According to HSE06 hybrid DFT, Fr8Hg2As3P (Pm) has a mean distance from P to its nearest neighbour of 2.400 Å and a mean distance from As to its nearest neighbour of 2.501 Å.